Simulation summary

Within r²SCAN, Sc13Ga2 (space group P-1) is found to have a bare plasma frequency ω_pl of 0.99 eV, a Fermi velocity v_F (rms) of 0.96 ×10⁵ m/s, a ρλ of 53.0 ×10⁻¹⁶ Ω m², a lowest Drude plasma frequency of 0.92 eV, a largest principal plasma frequency of 1.11 eV and a product of resistivity and electron mean free path along the most favourable axis of 45.0 ×10⁻¹⁶ Ω m².
Within r²SCAN, SrCu4Al8 (space group I4/mmm) is found to have a bare plasma frequency ω_pl of 4.63 eV, a Fermi velocity v_F (rms) of 7.57 ×10⁵ m/s, a ρλ of 18.5 ×10⁻¹⁶ Ω m², a lowest Drude plasma frequency of 4.56 eV, a largest principal plasma frequency of 4.66 eV and a product of resistivity and electron mean free path along the most favourable axis of 18.2 ×10⁻¹⁶ Ω m².
Sr3Ir2Ga2 (space group Pbcm) was studied in r²SCAN, where its bare plasma frequency ω_pl equals 1.83 eV, its Fermi velocity v_F (rms) equals 2.93 ×10⁵ m/s, its ρλ equals 46.2 ×10⁻¹⁶ Ω m², its lowest Drude plasma frequency equals 1.61 eV, its largest principal plasma frequency equals 2.16 eV and its product of resistivity and electron mean free path along the most favourable axis equals 34.6 ×10⁻¹⁶ Ω m².
Within r²SCAN, Mg2ZrPd3 (space group P4/mmm) is found to have a bare plasma frequency ω_pl of 4.81 eV, a Fermi velocity v_F (rms) of 5.67 ×10⁵ m/s, a ρλ of 13.4 ×10⁻¹⁶ Ω m², a lowest Drude plasma frequency of 4.60 eV, a largest principal plasma frequency of 4.91 eV and a product of resistivity and electron mean free path along the most favourable axis of 11.8 ×10⁻¹⁶ Ω m².